Simulation summary

According to LAK on r2SCAN geometries, an O atom (bonded to 1 Ga and 2 Zn at 1.85 to 2.07 Å) in a-InGaZnO4 obtained at a quenching rate of 3 K ps⁻¹ (defect-free, quenched sample 5) (remark: such values missed their lab check; a learned potential made the glass) has a nuclear quadrupole coupling constant C_Q of ¹⁷O of 4.48 MHz.